Simulation summary

| Formula | Symmetry | System | Functional | Result |
|---|---|---|---|---|
| CdGePAs | #9 | (010)-oriented surface, 4.1 Å film | HSEsol | calculated lowest direct band-gap energy E_dir 1.668 eV |
| InSbTe3 | #10 | - | r2SCAN+D3(BJ) | formation energy from the elements -0.26 eV atom⁻¹ |